DFT results

Formula & Case & Method & Remark & Result \\
\hline
parallel bilayer of Bi2Se3 midway between AbCaB CaBcA and AbCaB AbCaB stacking & anion positions in capital letters, lowest atomic plane first & r2SCAN+rVV10 & not checked against measurements & energy relative to AbCaB CaBcA stacking 33.94 meV per unit cell; interlayer spacing between the facing atomic planes 3.064 Å \\
parallel bilayer of Sb2Te3 in AbCaB AbCaB stacking & anion positions in capital letters, lowest atomic plane first & r2SCAN+rVV10 & not checked against measurements & energy relative to AbCaB CaBcA stacking 24.24 meV per unit cell \\